Computed values

With PBEsol on r²SCAN geometries, we obtain for Ga_i in a-SiCN:H ([H] = 21 at.%) (net charge +2, Fermi energy at midgap, cell average over ground-state sites) (remark: not checked against measurements; the glass is a bond-switching model; the guest binds to a flaw of the glass in some cells; the glass settled further in some cells) a solution energy (against bulk Ga) of 1.87 eV and a solution energy (against a free Ga atom) of -1.19 eV. With r²SCAN-D4/SMD//B3LYP-D4, we obtain for the aqueous cleavage of the Si-O bond of Si(OH)2-O in the ring Si(OH)2O(SiH2O)2 (a cluster model of strained SiO2) by F⁻ with NH4⁺ (3 further explicit waters, etchant at 1 mol/L, its parts already together, associative path) (remark: this method missed its lab check) a Gibbs energy of the reactant complex relative to the separated reactants (25 °C) of 6.5 kJ/mol, a Gibbs energy of the first transition state relative to the separated reactants (Si-F forms, 25 °C) of 32.5 kJ/mol, a Gibbs energy of the intermediate relative to the separated reactants (adduct, 25 °C) of 17.2 kJ/mol, a Gibbs energy of the second transition state relative to the separated reactants (Si-O breaks, 25 °C) of 41.3 kJ/mol and a Gibbs energy of the product complex relative to the separated reactants (25 °C) of -0.4 kJ/mol.